Simulation summary

Within r2SCAN meta-GGA, Li<sub>2</sub>Cu<sub>2</sub>O<sub>3</sub> (C2, #5) is found to have a heat of formation of -1.24 eV per atom.
ThPaZr<sub>2</sub>Sb<sub>2</sub> (I4mm, #107) was studied in r2SCAN meta-GGA, where its D<sub>calc</sub> equals 9.32 g cm⁻³, its formation energy with respect to competing phases equals 111 meV/atom, its cohesive energy E<sub>c</sub> equals 5.43 eV per atom and its N(E<sub>F</sub>) equals 1.05 per eV per atom.
Within PBEsol+DMFT at 600 K with a fixed double counting, paramagnetic, Cr6PdGa4 (P4/mmm) (double counting: fixed, bands: pbesol, kelvin: 600) is found to have a DMFT-calculated electronic gap of the paramagnet of 0.0 eV, a DMFT quasiparticle mass enhancement m*/m<sub>b</sub> of 1.95, a DMFT electronic specific heat coefficient per formula unit of 74.9 mJ/(mol K²), a largest PM-state long-lived site magnetic moment along one axis calculated with DMFT of 0.96 Bohr magnetons and a largest unscreened (instantaneous) local moment along one axis within DMFT of 2.34 Bohr magnetons.
Ba3SrTa2Mo2O12 (Pn-3m) was studied in r2SCAN meta-GGA, where its V/N equals 13.6 Å^3/atom.